Calculated properties

- IrAl (space group No. 221), lanthanum diffusion via vacancies, substitutional on the Al site, paired with V_Al: r2SCAN Bader atomic charge of lanthanum in the transition-state configuration 1.24 e, magnetic moment of La at the transition state 0 μ_B, relaxation volume at the saddle point 20.0 Å^3, d_min(La-Ir) at the TS 2.72 angstrom, d_min(La-Al) at the TS 3.03 angstrom